{"compound": "tin diffusion along the Σ11 (113)[1-10] symmetric tilt grain boundary in face-centered cubic iridium", "method": "r2SCAN", "remark": "this method missed its lab check", "Sn_Ir–V_Ir pair migration barrier along [1-10] [eV]": 1.99, "Sn_Ir–V_Ir pair migration barrier along [33-2] [eV]": 3.01}